crystal & system & theory & remark & result \\
\hline
Si(100)-(2×1)-H phase with all dimers doubly occupied as H–Si–Si–H & band of the Si-N stretch of N bonded to two C and Si (mixed with the N-C stretch of CH3 bonded to N; N-C stretch of CH2 bonded to C and N; one mode per cell) at the reacting site after the step Si-H* + Hf(NEtMe)4 → Si-NEtMe* + HfH(NEtMe)3, cell area 1.2 nm² & r2SCAN+rVV10 & the product may have lower forms & harmonic frequency ω 686 cm-1; harmonic frequency with H replaced by D 623 cm-1 \\
alpha-cristobalite SiO2 (101) surface carrying 4.9 × 10¹⁴ single silanols/cm² & band of the Si-O stretch of OH bonded to Si (mixed with the motion of the slab's own bonds; the higher in wavenumber of 2 such; one mode per cell) at the reacting site after the step O-HfI3* + H2S → O-HfI2(SH)* + HI (earlier: HfI4 binds at O-H and loses I as HI), cell area 1.6 nm² & DFT (PBEsol) & such values missed their lab check in r2SCAN+rVV10; the product may have lower forms & harmonic frequency ω 974 cm-1 \\